{"compound": "ordered Hf₀.₂₅Ti₀.₇₅", "space_group": "P4/mmm, No. 123", "system": "Ta_{Hf}, 1-in-8 replacement", "method": "r2SCAN meta-GGA", "electronic density of states near the Fermi level (within about 0.4 eV) [states/eV per atom]": 1.531}
{"compound": "ordered InSe₀.₅S₀.₅", "space_group": "R3m, No. 160", "system": "ultrathin sheet, 4L", "method": "PBE+D3(BJ)", "remark": "doubtful", "ionization energy [eV]": 5.91}